First-principles data

When a C atom (bonded to 2 H and 2 C; one of 2 alike) of intact adsorbed (benzene)(1,3-cyclohexadiene)ruthenium on clean TiN(100) slab (surface coverage 0.86 nm⁻²) is calculated with PBEsol ΔSCF on r²SCAN+rVV10 geometries (remark: not checked against measurements; partly dissociated, with a bond stretched by over 18%; the hole is probably overscreened in this small cell; a charge-transfer final state, so the main line may lie higher), the core-level C 1s binding-energy shift (relative to C bonded to 2 H and 2 C in gaseous Ru(C6H6)(chd), after adding the adsorbate-free surface's work function) is -1.27 eV.

When a C atom (bonded to O and 2 C, and to Ru of the surface) of intact adsorbed hexafluoroacetylacetone (enol) on O-precovered Ru(0001) (0.25 ML, hcp sites, 2×2) (surface coverage 0.99 nm⁻²) is calculated with RPBE ΔSCF on r²SCAN+rVV10 geometries (remark: not checked against measurements), the core-level C 1s binding-energy shift (relative to C bonded to O and 2 C in gaseous Hhfac, 1.23, 1.43 and 1.54 Å from its heavy neighbours, after adding the adsorbate-free surface's work function) is -3.65 eV.

When a C atom (in C4H8O; bonded to 3 H and C) of reacted butanal (inserted into a surface Si-N bond) on non-crystalline Si3N4 functionalized with NH2 at 4.3 groups/nm² and NH at 4.3 groups/nm² (surface coverage 0.86 nm⁻²) is calculated with r²SCAN ΔSCF on r²SCAN+rVV10 geometries (remark: not checked against measurements; one small patch, and a learned potential made the glass; the surface is metastable, as it has a lower form; other products may be lower), the core-level C 1s binding-energy shift (relative to C bonded to 3 H and C in gaseous butanal) is -1.23 eV, the initial-state part of the C 1s shift (relative to C bonded to 3 H and C in gaseous butanal) is -0.45 eV and the final-state (screening) part of the C 1s shift (relative to C bonded to 3 H and C in gaseous butanal) is -0.78 eV.

We ran PBEsol ΔSCF on r²SCAN+rVV10 geometries on a C atom (bonded to 3 H and C; one of 6 alike) of intact adsorbed Al(iBu)3 on α-cristobalite SiO2(101) with 4.9 single silanols per nm² (coverage 0.61 per nm²) (remark: not checked against measurements) and found that its core-level C 1s binding-energy shift (relative to C bonded to 3 H and C in gaseous Al(iBu)3) is -0.54 eV.

When a C atom (bonded to 3 H and N; one of 8 alike) of intact adsorbed Hf(NMe2)4 on amorphous HfO2 surface at a coverage of 6.7 OH per nm² (surface coverage 0.84 nm⁻²) is calculated with r²SCAN ΔSCF on r²SCAN+rVV10 geometries (remark: not checked against measurements; one small patch, and a learned potential made the glass; at best metastable, as a reacted form is lower; a bond of the surface opens), the core-level C 1s binding-energy shift (relative to C bonded to 3 H and N in gaseous Hf(NMe2)4) is -0.69 eV, the initial-state part of the C 1s shift (relative to C bonded to 3 H and N in gaseous Hf(NMe2)4) is 0.06 eV and the final-state (screening) part of the C 1s shift (relative to C bonded to 3 H and N in gaseous Hf(NMe2)4) is -0.75 eV.

When a C atom (bonded to 3 C and N; C-C 1.52 to 1.53 Å, C-N 1.55 Å) of intact adsorbed SiH2(NHtBu)2 on bare CoSi2(111), ending in a Si-Co-Si trilayer (coverage 0.91 per nm²) is calculated with r²SCAN ΔSCF on r²SCAN+rVV10 geometries (remark: not checked against measurements; at best metastable, as a reacted form is lower), the core-level C 1s binding-energy shift (relative to C bonded to N and 3 C in gaseous SiH2(NHtBu)2, after adding the adsorbate-free surface's work function) is 0.17 eV, the initial-state part of the C 1s shift (relative to C bonded to N and 3 C in gaseous SiH2(NHtBu)2, after adding the adsorbate-free surface's work function) is 1.98 eV and the final-state (screening) part of the C 1s shift (relative to C bonded to N and 3 C in gaseous SiH2(NHtBu)2, after adding the adsorbate-free surface's work function) is -1.81 eV.

When a C atom (bonded to 3 H and C; one of 2 alike) of intact adsorbed acetylacetone (enol) on clean MgO(100) slab (surface coverage 0.71 nm⁻²) is calculated with PBEsol ΔSCF on r²SCAN+rVV10 geometries (remark: not checked against measurements; at best metastable, as a reacted form is lower), the core-level C 1s binding-energy shift (relative to C bonded to 3 H and C in gaseous Hacac, 1.50 Å from its heavy neighbour) is -0.48 eV.

When a C atom (in CH3; bonded to 3 H, and to Ir of the surface) of reacted ZnMe2 (split into CH3Zn (on Ir) and CH3 (on Ir)) on pristine Ir(111) (surface coverage 0.98 nm⁻²) is calculated with RPBE ΔSCF on r²SCAN+rVV10 geometries (remark: not checked against measurements; other products may be lower), the core-level C 1s binding-energy shift (relative to C bonded to 3 H and Zn in gaseous ZnMe2, after adding the adsorbate-free surface's work function) is -1.50 eV.

We ran r²SCAN ΔSCF on r²SCAN+rVV10 geometries on a C atom (in C6H16HfN2; bonded to 2 H, N and C; C-N 1.45 Å, C-C 1.53 Å) of the adsorbed product of the step O-H* + O-Hf(NEtMe)3* → (O)2Hf(NEtMe)2* + HNEtMe (earlier: Hf(NEtMe)4 binds at O-H and loses NEtMe as HNEtMe) on hydroxylated α-Al2O3(0001) surface with 15.3 bridging OH groups per nm² (surface coverage 0.73 nm⁻²) (remark: not checked against measurements; the product may have lower forms) and found that its core-level C 1s binding-energy shift (relative to C bonded to 2 H, N and C in gaseous Hf(NEtMe)4) is -0.84 eV, its initial-state part of the C 1s shift (relative to C bonded to 2 H, N and C in gaseous Hf(NEtMe)4) is -0.09 eV and its final-state (screening) part of the C 1s shift (relative to C bonded to 2 H, N and C in gaseous Hf(NEtMe)4) is -0.75 eV.

We ran r²SCAN ΔSCF on r²SCAN+rVV10 geometries on a C atom (bonded to H and 2 C; one of 2 alike) of intact adsorbed thiophene on Mo(110), with half a layer of O in threefold hollows (2×1) (coverage 0.89 per nm²) (remark: not checked against measurements) and found that its core-level C 1s binding-energy shift (relative to C bonded to H and 2 C in gaseous thiophene, after adding the adsorbate-free surface's work function) is -0.86 eV, its initial-state part of the C 1s shift (relative to C bonded to H and 2 C in gaseous thiophene, after adding the adsorbate-free surface's work function) is 1.30 eV and its final-state (screening) part of the C 1s shift (relative to C bonded to H and 2 C in gaseous thiophene, after adding the adsorbate-free surface's work function) is -2.16 eV.

We ran PBEsol ΔSCF on r²SCAN+rVV10 geometries on a C atom (bonded to 3 H and O; one of 4 alike) of intact adsorbed Hf(OMe)4 on 4H-SiC(0001) with each outermost Si capped by one OH (surface coverage 1.02 nm⁻²) (remark: not checked against measurements; an idealized termination) and found that its core-level C 1s binding-energy shift (relative to C bonded to 3 H and O in gaseous Hf(OMe)4) is -1.40 eV.

When a C atom (in C8H22MoN4; bonded to 2 H and N, and to W of the surface) of reacted Mo(NMe2)4 (split into C8H22MoN4 (on W) and 2 × H (on W)) on bare W(110) (coverage 0.88 per nm²) is calculated with r²SCAN ΔSCF on r²SCAN+rVV10 geometries (remark: not checked against measurements; other products may be lower), the core-level C 1s binding-energy shift (relative to C bonded to 3 H and N in gaseous Mo(NMe2)4, after adding the adsorbate-free surface's work function) is -1.94 eV, the initial-state part of the C 1s shift (relative to C bonded to 3 H and N in gaseous Mo(NMe2)4, after adding the adsorbate-free surface's work function) is 0.95 eV and the final-state (screening) part of the C 1s shift (relative to C bonded to 3 H and N in gaseous Mo(NMe2)4, after adding the adsorbate-free surface's work function) is -2.89 eV.

When a C atom (in C4H10Ga; bonded to 3 H and C; one of 2 alike) of reacted GaEt3 (split into C4H10Ga (on Si) and C2H5 (on Si)) on unpassivated silicon (100) in the p(2×2) tilted-dimer structure (surface coverage 0.85 nm⁻²) is calculated with r²SCAN ΔSCF on r²SCAN+rVV10 geometries (remark: not checked against measurements; other products may be lower), the core-level C 1s binding-energy shift (relative to C bonded to 3 H and C in gaseous GaEt3) is -0.83 eV, the initial-state part of the C 1s shift (relative to C bonded to 3 H and C in gaseous GaEt3) is 0.63 eV and the final-state (screening) part of the C 1s shift (relative to C bonded to 3 H and C in gaseous GaEt3) is -1.46 eV.

We ran RPBE ΔSCF on r²SCAN+rVV10 geometries on a C atom (bonded to 2 C and O) of intact adsorbed acetylacetone (enol) on pristine Al(111) (surface coverage 0.91 nm⁻²) (remark: not checked against measurements) and found that its core-level C 1s binding-energy shift (relative to C bonded to O and 2 C in gaseous Hacac, 1.25, 1.43 and 1.50 Å from its heavy neighbours, after adding the adsorbate-free surface's work function) is -3.06 eV.

When a C atom (bonded to 3 H and C) of intact adsorbed MeCHO on pristine Cu(111) (surface coverage 1.14 nm⁻²) is calculated with r²SCAN ΔSCF on r²SCAN+rVV10 geometries (remark: not checked against measurements; the hole is probably overscreened in this small cell; a charge-transfer final state, so the main line may lie higher), the core-level C 1s binding-energy shift (relative to C bonded to 3 H and C in gaseous MeCHO, after adding the adsorbate-free surface's work function) is -0.59 eV and the final-state (screening) part of the C 1s shift (relative to C bonded to 3 H and C in gaseous MeCHO, after adding the adsorbate-free surface's work function) is -2.01 eV.

When the O_C defect in cubic diamond (carbon) (charge -2, atom: C with 1 O at 1.37 Å and 3 C at 1.51 to 1.59 Å, 1.4 Å from the defect) is calculated with HSE06 ΔSCF on r²SCAN geometries (remark: such values missed their lab check), the core-level C 1s binding-energy shift (relative to the perfect crystal) is -0.23 eV.

We ran r²SCAN ΔSCF on r²SCAN+rVV10 geometries on a C atom (bonded to 2 O and C) of intact adsorbed EtCOOH on bare Rh(111) (coverage 1.01 per nm²) (remark: not checked against measurements) and found that its core-level C 1s binding-energy shift (relative to C bonded to 2 O and C in gaseous EtCOOH, after adding the adsorbate-free surface's work function) is -2.21 eV, its initial-state part of the C 1s shift (relative to C bonded to 2 O and C in gaseous EtCOOH, after adding the adsorbate-free surface's work function) is 1.59 eV and its final-state (screening) part of the C 1s shift (relative to C bonded to 2 O and C in gaseous EtCOOH, after adding the adsorbate-free surface's work function) is -3.80 eV.

When C_Ge-As_Ge in α-germanium (at the measured lattice, charge -1, atom: C with 3 Ge at 1.95 to 1.96 Å, part of the defect) is calculated with PBEsol ΔSCF on r²SCAN geometries (remark: such values missed their lab check; one k-point can split like atoms by about 0.3 eV; less sure, as charge may have moved towards the hole), the core-level C 1s binding-energy shift (relative to C on Ge's site at charge 0) is -1.60 eV.

When a C atom (bonded to H and 2 C, and to 2 Co of the surface) of intact adsorbed acetylacetone (enol) on pristine Co(0001) (surface coverage 1.19 nm⁻²) is calculated with RPBE ΔSCF on r²SCAN+rVV10 geometries (remark: not checked against measurements), the core-level C 1s binding-energy shift (relative to C bonded to H and 2 C in gaseous Hacac, after adding the adsorbate-free surface's work function) is -0.75 eV.

When a C atom (bonded to 3 Si at 1.79 Å; 0.0 Å from the defect's centre; 1.2 Å into the 4H-SiC from the interface) at a C dangling bond (backed by three Si) (charge -1; 1.2 Å into the 4H-SiC from the interface) in a stack of SiO2 on 4H-SiC(1-100) is calculated with HSE06 ΔSCF (remark: atoms' shifts narrowly missed their lab check; one small model of the interface), the core-level C 1s binding-energy shift (relative to the same atom without the defect) is -2.39 eV.

When a C atom (in CO; bonded to O, and to Ni of the surface) of reacted CO2 (split into O (on Al and Ni) and CO (on Ni)) on clean NiAl(110) slab (surface coverage 1.08 nm⁻²) is calculated with PBEsol ΔSCF on r²SCAN+rVV10 geometries (remark: not checked against measurements; other products may be lower), the core-level C 1s binding-energy shift (relative to C bonded to 2 O in gaseous CO2, after adding the adsorbate-free surface's work function) is -6.35 eV.

We ran HSE06 ΔSCF on r²SCAN+rVV10 geometries on a C atom (in C2F3O2; bonded to 2 O and C) of the adsorbed product of the step OH* + CF3COOH → O2CCF3* + H2O on hydroxylated anatase TiO2(001), with 4.7 terminal OH per nm² (coverage 0.78 per nm²) (remark: not checked against measurements; the real surface's full reconstruction is left out; the product may have lower forms; less sure, as electrons probably drifted into a level that the hole pulls down) and found that its core-level C 1s binding-energy shift (relative to C bonded to 2 O and C in gaseous CF3COOH) is -1.76 eV.

We ran r²SCAN ΔSCF on r²SCAN+rVV10 geometries on a C atom (in C4H9S; bonded to 2 H, C and S) of reacted BuSH (split into C4H9S (on Zr) and H (on O)) on ZrO2(-111) (monoclinic, hydroxylated, bridging OH at 4.5 nm⁻²) (surface coverage 0.75 nm⁻²) (remark: not checked against measurements; other products may be lower) and found that its core-level C 1s binding-energy shift (relative to C bonded to 2 H, C and S in gaseous BuSH) is -1.93 eV, its initial-state part of the C 1s shift (relative to C bonded to 2 H, C and S in gaseous BuSH) is -0.56 eV and its final-state (screening) part of the C 1s shift (relative to C bonded to 2 H, C and S in gaseous BuSH) is -1.37 eV.

When a C atom (in C9H24HfN3; bonded to 3 H and C; one of 3 alike) of the adsorbed product of the step N-H* + Hf(NEtMe)4 → N-Hf(NEtMe)3* + HNEtMe on AlN(10-10), with one NH2 on each top Al and one H on each top N (coverage 1.08 per nm²) is calculated with r²SCAN ΔSCF on r²SCAN+rVV10 geometries (remark: not checked against measurements; the product may have lower forms), the core-level C 1s binding-energy shift (relative to C bonded to 3 H and C in gaseous Hf(NEtMe)4) is -1.53 eV, the initial-state part of the C 1s shift (relative to C bonded to 3 H and C in gaseous Hf(NEtMe)4) is -0.47 eV and the final-state (screening) part of the C 1s shift (relative to C bonded to 3 H and C in gaseous Hf(NEtMe)4) is -1.06 eV.